DFT results

- a-InGaZnO (In:Ga:Zn = 3:2:1), O atom (bonded to 2 In, 1 Ga and 1 Zn; to 1 In, 1 Ga and 1 Zn without the defect; 3.68 Å from the defect) at an O vacancy holding one H (charge -1; as H on metal; the missing O was bonded to 1 In, 1 Ga and 1 Zn; nearest metals Zn at 1.9 Å, Ga at 1.9 Å, In at 2.2 Å, Ga at 3.2 Å and In at 3.7 Å): r²SCAN (remark: not checked against measurements; a learned potential made the glass; metals trap two of the electrons, and in HSE06 such forms are almost never as stable as charge +1; without the cell's charged background, about 0.2 eV higher per unit of positive charge; with the core hole its sign may differ) O 1s BE shift (initial state only) vs. mean O BE of the defect-free film 0.52 eV, O 1s BE shift (initial state only, same atom, defective minus pristine) 0.12 eV
- a-InGaZnO (In:Ga:Zn = 4:1:1), O atom (bonded to 4 In; 3.75 Å from the defect) at interstitial H (charge +1; as a hydroxyl; nearest metals Ga at 2.6 Å, In at 2.6 Å, In at 2.8 Å, In at 3.0 Å and In at 3.3 Å): r²SCAN (remark: not checked against measurements; a learned potential made the glass; the structure isn't a minimum in HSE06; includes a lasting rearrangement of the glass; without the cell's charged background, about 0.2 eV higher per unit of positive charge; with the core hole its sign may differ) O 1s BE shift (initial state only) vs. mean O BE of the defect-free film 0.21 eV, O 1s BE shift (initial state only, same atom, defective minus pristine) 0.07 eV
- a-InGaZnO (In:Ga:Zn = 1:4:1), O atom (bonded to 3 Ga; 2.47 Å from the defect) at interstitial H (charge -1; as H on metal; nearest metals Ga at 1.6 Å, Zn at 1.8 Å, Ga at 2.8 Å, Ga at 2.9 Å and Ga at 3.0 Å): r²SCAN (remark: not checked against measurements; a learned potential made the glass; usually not the lowest form at this charge; without the cell's charged background, about 0.2 eV higher per unit of positive charge; with the core hole its sign may differ) O 1s BE shift (initial state only) vs. mean O BE of the defect-free film -0.17 eV, O 1s BE shift (initial state only, same atom, defective minus pristine) -0.06 eV
- a-InGaZnO (In:Ga:Zn = 5:1:6), O atom (bonded to 1 In, 1 Ga and 2 Zn; 2.59 Å from the defect) at an O vacancy with one H 3.2 Å away (charge -1; as H on metal; the missing O was bonded to 1 In, 1 Ga and 1 Zn; the metals nearest to the vacant site are In at 1.7 Å, In at 2.0 Å, In at 2.3 Å, Zn at 2.3 Å and Zn at 3.7 Å): r²SCAN (remark: not checked against measurements; a learned potential made the glass; the structure isn't a minimum in HSE06; metals trap two of the electrons, and in HSE06 such forms are almost never as stable as charge +1; without the cell's charged background, about 0.2 eV higher per unit of positive charge; with the core hole its sign may differ) O 1s BE shift (initial state only) vs. mean O BE of the defect-free film 0.32 eV, O 1s BE shift (initial state only, same atom, defective minus pristine) 0.08 eV
- low-density a-InGaZnO4 (ρ = 4.75 g/cm³), O atom (bonded to 1 Ga and 2 Zn; 3.23 Å from the defect) at an O vacancy (charge +2; the missing O was bonded to 2 Ga and 2 Zn; nearest metals Ga at 1.7 Å, Zn at 2.1 Å, Ga at 2.5 Å, Zn at 2.7 Å and Ga at 3.1 Å): r²SCAN (remark: not checked against measurements; a learned potential made the glass; includes a lasting rearrangement of the glass; without the cell's charged background, about 0.2 eV higher per unit of positive charge; with the core hole its sign may differ) O 1s BE shift (initial state only) vs. mean O BE of the defect-free film 0.34 eV, O 1s BE shift (initial state only, same atom, defective minus pristine) 0.51 eV
- amorphous Ga-Zn oxide (Ga:Zn = 1:5), O atom (bonded to 1 Ga and 3 Zn; 2.96 Å from the defect) at an O vacancy with one H 2.1 Å away (charge -1; as H on metal; the missing O was bonded to 1 Ga and 2 Zn; the metals nearest to the vacant site are Ga at 1.4 Å, Zn at 1.7 Å, Zn at 1.7 Å, Zn at 2.9 Å and Ga at 3.2 Å): r²SCAN (remark: not checked against measurements; a learned potential made the glass; metals trap two of the electrons, and in HSE06 such forms are almost never as stable as charge +1; without the cell's charged background, about 0.2 eV higher per unit of positive charge; with the core hole its sign may differ) O 1s BE shift (initial state only) vs. mean O BE of the defect-free film 0.20 eV, O 1s BE shift (initial state only, same atom, defective minus pristine) -0.12 eV
- amorphous gallium-zinc oxide (5:1 Ga:Zn), O atom (bonded to 2 Ga and 1 Zn; 3.53 Å from the defect) at an O vacancy holding one H (charge -1; as H on metal; the missing O was bonded to 2 Ga and 1 Zn; nearest metals Ga at 1.6 Å, Ga at 1.6 Å, Zn at 2.3 Å, Ga at 2.9 Å and Ga at 3.1 Å): r²SCAN (remark: not checked against measurements; a learned potential made the glass; metals trap two of the electrons; without the cell's charged background, about 0.2 eV higher per unit of positive charge; with the core hole its sign may differ) O 1s BE shift (initial state only) vs. mean O BE of the defect-free film -0.66 eV, O 1s BE shift (initial state only, same atom, defective minus pristine) -0.37 eV
- a-InGaZnO (In:Ga:Zn = 2:3:1), O atom (bonded to 1 In and 2 Ga; 2.77 Å from the defect) at an O vacancy (charge 0; the missing O was bonded to 1 In and 2 Ga; nearest metals Ga at 1.6 Å, Ga at 1.6 Å, In at 2.3 Å, Ga at 3.5 Å and Ga at 3.8 Å): r²SCAN (remark: not checked against measurements; a learned potential made the glass; with the core hole its sign may differ) O 1s BE shift (initial state only) vs. mean O BE of the defect-free film -0.26 eV, O 1s BE shift (initial state only, same atom, defective minus pristine) -0.01 eV
- amorphous Ga-Zn oxide (Ga:Zn = 2:1), O atom (bonded to 2 Ga and 1 Zn; 3.57 Å from the defect) at interstitial H (charge +1; as a hydroxyl; nearest metals Ga at 2.3 Å, Zn at 2.6 Å, Zn at 2.6 Å, Ga at 3.0 Å and Zn at 3.3 Å): r²SCAN (remark: not checked against measurements; a learned potential made the glass; without the cell's charged background, about 0.2 eV higher per unit of positive charge; with the core hole its sign may differ) O 1s BE shift (initial state only) vs. mean O BE of the defect-free film -0.12 eV, O 1s BE shift (initial state only, same atom, defective minus pristine) 0.11 eV
- a-InGaZnO (In:Ga:Zn = 1:1:2), O atom (bonded to 1 In, 1 Ga and 2 Zn; 3.92 Å from the defect) at an O vacancy (charge 0; the missing O was bonded to 1 In and 2 Zn; nearest metals Zn at 1.9 Å, Zn at 2.0 Å, Ga at 2.7 Å, In at 2.7 Å and Zn at 3.5 Å): r²SCAN (remark: not checked against measurements; a learned potential made the glass; with the core hole its sign may differ) O 1s BE shift (initial state only) vs. mean O BE of the defect-free film 0.36 eV, O 1s BE shift (initial state only, same atom, defective minus pristine) 0.12 eV
- a-InGaZnO (In:Ga:Zn = 2:1:1), O atom (bonded to 3 In and 1 Zn; 3.95 Å from the defect) at an O vacancy holding two H (charge 0; as two H on metals; the missing O was bonded to 1 In, 2 Ga and 1 Zn; nearest metals Ga at 1.7 Å, Zn at 1.8 Å, In at 2.2 Å, Ga at 3.1 Å and In at 3.7 Å): r²SCAN (remark: not checked against measurements; a learned potential made the glass; with the core hole its sign may differ) O 1s BE shift (initial state only) vs. mean O BE of the defect-free film -0.09 eV, O 1s BE shift (initial state only, same atom, defective minus pristine) 0.00 eV
- amorphous indium-zinc oxide (5:1 In:Zn), O atom (bonded to 3 In and 1 Zn; 3.91 Å from the defect) at an O vacancy holding one H (charge +1; as H on metal; the missing O was bonded to 4 In; nearest metals In at 2.0 Å, In at 2.4 Å, In at 2.4 Å, In at 2.9 Å and In at 3.4 Å): r²SCAN (remark: not checked against measurements; a learned potential made the glass; without the cell's charged background, about 0.2 eV higher per unit of positive charge; with the core hole its sign may differ) O 1s BE shift (initial state only) vs. mean O BE of the defect-free film 0.06 eV, O 1s BE shift (initial state only, same atom, defective minus pristine) 0.21 eV